Computed values

A (100)-oriented surface of Cs2PtCl4 [P4/mmm] (half a layer of Cs termination above 2 Cl) was studied in r2SCAN+rVV10, where its calculated gap at face equals 2.35 eV. A (001)-oriented surface of La4Cu3MoO12 [P21/m] (O termination above La2MoO5) was studied in r2SCAN, where its calculated gap at face equals 0.39 eV. The (01-18) surface of Mg3ZnO4 [R-3m] (ending in Mg3ZnO4 over Mg3ZnO4) was studied in r2SCAN, where its calculated gap at face equals 3.46 eV. Within r2SCAN, a (10-10)-oriented surface of Ca3Ga3SbSi2O14 [P321] (O termination above Ca) is found to have a calculated gap at face of 3.06 eV. Within r2SCAN+rVV10, a (101)-oriented surface of VF5 [Pnma] (3 F termination above V (out of VF), 2 F, 2 F, F (out of VF), VF2 and F) is found to have a calculated gap at face of 3.27 eV. A (101)-oriented surface of Ca7NbSi2N9 [P21/m] (N termination above Ca) was studied in r2SCAN, where its calculated gap at face equals 1.11 eV. Within r2SCAN, a (010)-oriented surface of CrVO4-type InPO4 (half a layer of In termination above 2 O) is found to have a calculated gap at face of 3.31 eV. The (110) surface of C3H9F6N3O2V2 [P2221] (ending in HF over HF and H2F) was studied in r2SCAN+U+rVV10, where its calculated gap at face equals 1.86 eV.